Calculated properties

Calculations on the reaction Si-H* + MoCl5 → Si-Cl* + MoHCl4 (ligand's swap with surface hydrogen) on Si(100)-(2×1)-H with singly H-terminated dimer atoms (1.18 nm² cell) with HSE06-D3(BJ)//r²SCAN+rVV10 with a ωB97M-V cluster correction (remark: not checked against measurements) yield an adsorption energy before reaction, E(adsorbed) − E(separated) of -0.92 eV, an energy of the separated products relative to the separated reactants of -0.49 eV, a product-complex energy relative to the separated reactants (products adsorbed, not yet desorbed) of -1.04 eV and an energy needed to release the adsorbed product into the gas phase of 0.55 eV.